First-principles data

crystal & space group & case & theory & remark & result \\
\hline
*TiF$_2$ → *TiF + *F on the Si/Ti-terminated Ti$_5$Si$_3$(0001) facet & - & - & r2SCAN+rVV10//rev-vdW-DF2 & this method puts whole depositions too far uphill; run without spin, with rev-vdW-DF2's change with spin added; the program warned about an electronic state & ΔE of reaction with adsorbates at infinite separation -0.31 eV \\
monoclinic HfO$_2$ & P2$_1$/c & S dopant on an O site, threefold O site, neutral, S relaxed off the site, 1e20 defects/cm³, 300 K, relaxation-time approximation & HSE06 (partly with r2SCAN force constants) + T-matrix and Boltzmann transport & the same calculation in r2SCAN missed its lab check; the host's anharmonic force constants fit less well than usual & cut-off frequency below which phonon modes account for 50% of the lattice heat conduction 2.1 THz; phonon mean free path Λ corresponding to a normalized cumulative thermal conductivity of 50% 41 nm \\
low-density a-InGaZnO$_4$ (ρ = 5.53 g/cm³) & - & Zn atom (neighbours O at 1.93, 1.96, 1.99 and 2.11 Å; H at 1.72 Å; nearest metal Ga at 2.67 Å; 1.72 Å from the defect) at interstitial H (charge 0; as H on metal; nearest metals Zn at 1.7 Å, Zn at 1.7 Å, Ga at 3.0 Å, Zn at 3.3 Å and In at 3.4 Å) & HSE06 on r2SCAN geometries & a learned potential made the glass; the structure isn't a minimum in HSE06; this form is never the stable one in HSE06 & l = 0 component of the spin population in the atom's PAW augmentation sphere -0.011 electrons; p spin population ρ$_p$ inside the atom's PAW sphere 0.004 electrons; n$_d$↑ − n$_d$↓ in the atom's PAW sphere 0.071 electrons \\
CTa$_2$ & P-3m1 & Si hopping between interstitial positions & r²SCAN & not checked against measurements & E$_m$ along [001] 3.50 eV; E$_m$ (3D), upper bound 3.51 eV; solution energy at the highest saddle point, relative to bulk Si 7.54 eV; energy cost of the true interstitial over the most stable form, where it replaces a host atom on its site 0.18 eV; E$_m$ for the direct interstitial mechanism, solute never residing on a host site 3.34 eV \\